Calculated properties

We ran r²SCAN on lanthanum tin telluride (La10Sn3Te3) [No. 189] and found that its heat of formation is -1.1 eV atom⁻¹.

We ran r²SCAN on TaCo2Cu intermetallic [No. 139] and found that its heat of formation is -0.1 eV atom⁻¹.

We ran r²SCAN on cobalt zinc germanide (Co6Zn5Ge) [No. 10] and found that its heat of formation is 0.0 eV atom⁻¹.

When BaMg2Sn2 [P4/nmm] is calculated with r²SCAN, the heat of formation is -0.6 eV atom⁻¹.

When K3Bi(PO4)2 [No. 11] is calculated with r²SCAN, the heat of formation is -2.3 eV atom⁻¹.

We ran r²SCAN on cobalt tantalum sulfide (CoTa4S8) [No. 194] and found that its heat of formation is -1.2 eV atom⁻¹.

When Zr11Rh4In9 intermetallic [No. 65] is calculated with r²SCAN, the heat of formation is -0.6 eV atom⁻¹.

We ran r²SCAN+rVV10 on HgCd3As2Br2 [No. 51] and found that its heat of formation is -0.4 eV atom⁻¹.

When yttrium zirconium gallium nitride (Y2Zr4Ga3N3) [No. 15] is calculated with r²SCAN, the heat of formation is -1.3 eV atom⁻¹.

When strontium nickel iridium arsenide (Sr2Ni3IrAs4) [No. 115] is calculated with r²SCAN, the heat of formation is -0.7 eV atom⁻¹.

When SrCdTl2 intermetallic [No. 225] is calculated with r²SCAN, the heat of formation is -0.3 eV atom⁻¹.

When ScPd2Zn intermetallic [No. 139] is calculated with r²SCAN, the heat of formation is -0.8 eV atom⁻¹.

We ran r²SCAN on Ti4NbFe5 intermetallic [No. 123] and found that its heat of formation is -0.2 eV atom⁻¹.

When potassium lithium chromium hydride (KLi2CrH6) [No. 58] is calculated with r²SCAN, the heat of formation is -0.3 eV atom⁻¹.

When ZnAl2Cl8 [C2/m] is calculated with r²SCAN+rVV10, the heat of formation is -1.7 eV atom⁻¹.

When thallium magnesium gallium fluoride (TlMgGaF6) [No. 74] is calculated with r²SCAN, the heat of formation is -3.0 eV atom⁻¹.

We ran r²SCAN on Y2ZrIn3 [P4/mmm] and found that its heat of formation is -0.5 eV atom⁻¹.

When Sb4O7 [No. 2] is calculated with r²SCAN, the heat of formation is -1.4 eV atom⁻¹.

When Tl3YCl6 [C2] is calculated with r²SCAN+rVV10, the heat of formation is -1.8 eV atom⁻¹.

We ran r²SCAN on Na3CuTi2S6 [C2/m] and found that its heat of formation is -1.3 eV atom⁻¹.

When MnCuAu2 intermetallic [No. 123] is calculated with r²SCAN, the heat of formation is -0.2 eV atom⁻¹.

When calcium platinum oxide (CaPtO3) [No. 148] is calculated with r²SCAN, the heat of formation is -1.7 eV atom⁻¹.

When sodium indium phosphide (Na3InP2) [No. 14] is calculated with r²SCAN, the heat of formation is -0.5 eV atom⁻¹.

We ran r²SCAN on LaMgRh2Ga2 [P-3m1] and found that its heat of formation is -0.8 eV atom⁻¹.

We ran r²SCAN+rVV10 on manganese tin sulfide (MnSnS3) [No. 62] and found that its heat of formation is -0.7 eV atom⁻¹.

When Li4VBr6F [Cm] is calculated with r²SCAN+U+rVV10, the heat of formation is -1.7 eV atom⁻¹.

We ran r²SCAN on Ta6Mn5Ru [Immm] and found that its heat of formation is -0.2 eV atom⁻¹.

We ran r²SCAN+rVV10 on Y3In3ZrTe8 [R-3m] and found that its heat of formation is -1.1 eV atom⁻¹.

We ran r²SCAN on Hf3TiIn4 intermetallic [No. 53] and found that its heat of formation is -0.2 eV atom⁻¹.

When Ba4Au3Al intermetallic [No. 25] is calculated with r²SCAN, the heat of formation is -0.6 eV atom⁻¹.

When cesium lanthanum copper sulfide (CsLa2CuS4) [No. 63] is calculated with r²SCAN+rVV10, the heat of formation is -2.0 eV atom⁻¹.

We ran r²SCAN+rVV10 on KTlGeTe2S [No. 12] and found that its heat of formation is -0.6 eV atom⁻¹.